* ordered NiSb₀.₇₅As₀.₂₅ [No. 187]: r²SCAN real relative permittivity (n² − k²) at 633 nm -8.7, imaginary dielectric function ε2(633 nm) 15